Simulation summary

Calculations on interstitial O in amorphous In-Ga-Zn oxide (In:Ga:Zn = 1:3:2) (at a site where it rests at charge 0 as a peroxide ion, with O bonded to Ga at 1.88 Å, Zn at 2.05 Å, and O bonded to Zn at 2.13 Å, In at 2.21 Å, Fermi level at the conduction band minimum, against ½O2) with HISS (remark: a learned potential made the glass; not checked against measurements, and a related check on crystals missed; a single hole may be bound too weakly; one site in one model) yield an E^f (q = -1) of -0.18 eV.

Calculations on a rutile cell of 16 TiO2 formula units in which 1 Zn and 2 Sb occupy Ti sites (lowest arrangement found, stress-free, space group P1, the ideal rutile cell's axes a ≤ b) with PBEsol on r²SCAN+rVV10 geometries (remark: this method missed its lab check; the rutile cell can't hold a distortion that may lower it; its symmetry isn't settled) yield an electronic contribution to the permittivity along a of 6.60, a high-frequency dielectric constant along b of 6.62 and a cc component of the high-frequency dielectric tensor ε∞ of 7.80.